First-principles data

kesterite-type CZGeS, small electron polaron
functional: r2SCAN
remark: no self-trapped carrier was found
self-trapping energy EST: 0.00 eV

La2Pd2O5 [#84], small electron polaron
functional: r2SCAN
self-trapping energy EST: 0.07 eV
level position below the CBM: 0.68 eV
structural distortion energy ΔE_dist: 0.61 eV
barrier height for site-to-site hopping: 0.07 eV

O1-NiO2 [P-3m1], self-trapped hole
functional: r2SCAN+rVV10
remark: no self-trapped carrier was found
self-trapping energy EST: 0.00 eV

Sr3CaHf4O12 [#6], self-trapped hole polaron
functional: r2SCAN
self-trapping energy EST: 0.63 eV
level position above the VBM: 1.75 eV
structural distortion energy ΔE_dist: 1.12 eV
barrier height for site-to-site hopping: 0.33 eV

BaCuSeF [#129], small electron polaron
functional: r2SCAN
remark: no self-trapped carrier was found
self-trapping energy EST: 0.00 eV

C7H14ClN10NdO6 [#2], self-trapped hole polaron
functional: r2SCAN+rVV10
self-trapping energy EST: 0.83 eV
level position above the VBM: 2.28 eV
structural distortion energy ΔE_dist: 1.45 eV

gittinsite (CaZrSi2O7), small electron polaron
functional: r2SCAN
self-trapping energy EST: 0.90 eV
level position below the CBM: 2.06 eV
structural distortion energy ΔE_dist: 1.16 eV
barrier height for site-to-site hopping: 0.32 eV

CdAl4Sb4S [R3m], self-trapped hole
functional: r2SCAN+rVV10
remark: no self-trapped carrier was found
self-trapping energy EST: 0.00 eV

AgCu2PS4 [#31], small electron polaron
functional: r2SCAN
remark: no self-trapped carrier was found
self-trapping energy EST: 0.00 eV

CuNb13O33 [#12], small electron polaron
functional: r2SCAN
remark: By its imaginary polar vibration the perfect crystal would distort at 0 K, and these numbers are for the undistorted form; no self-trapped carrier was found
self-trapping energy EST: 0.00 eV

huntite-type yttrium aluminium borate, small electron polaron
functional: r2SCAN
self-trapping energy EST: 1.07 eV
level position below the CBM: 3.44 eV
structural distortion energy ΔE_dist: 2.37 eV

trirutile zinc tantalate, small electron polaron
functional: r2SCAN
self-trapping energy EST: 0.41 eV
level position below the CBM: 1.50 eV
structural distortion energy ΔE_dist: 1.09 eV

ZnAl10O16 [#160], self-trapped hole polaron
functional: r2SCAN
self-trapping energy EST: 0.95 eV
level position above the VBM: 2.32 eV
structural distortion energy ΔE_dist: 1.37 eV
barrier height for site-to-site hopping: 0.31 eV

Sc4C3 [#220], self-trapped hole polaron
functional: r2SCAN
remark: no self-trapped carrier was found
self-trapping energy EST: 0.00 eV

chalcopyrite GaAlP2, self-trapped hole polaron
functional: r2SCAN
remark: no self-trapped carrier was found
self-trapping energy EST: 0.00 eV

Sr2Zr3O8 [#12], self-trapped hole polaron
functional: r2SCAN
self-trapping energy EST: 0.77 eV
level position above the VBM: 2.15 eV
structural distortion energy ΔE_dist: 1.38 eV